First-principles data

With HSE06, we obtain for Cr on Ge's site in Ge4Se3S (space group P-1) (an ordered alloy, on the 2i site with 1 S + 2 Se neighbours at a mean 2.53 Å) a closest chromium–sulfur distance, charge state 0 of 2.43 angstrom, a Cr dopant offset from the lattice site at q = 0 of 0.65 angstrom, a closest chromium–sulfur distance, charge state -1 of 2.53 angstrom and a Cr dopant offset from the lattice site at q = -1 of 0.72 angstrom.